PET-OMAD-S (machine-learned potential) run on Ta3TiMo2Pt2 [No. 107] finished: energy of formation = -0.47 eV per atom
LDA run on Pd2InPb3 [No. 42] finished: energy of formation = -0.28 eV per atom
rVV10 run on AuAgCu2 [No. 47] (remark: doubtful: it includes the strain energy of another functional's geometry) finished: energy of formation = 0.05 eV per atom
HSE06 run on BaGa4O7 [No. 15] (remark: doubtful: it includes the strain energy of another functional's geometry) finished: energy of formation = -2.18 eV per atom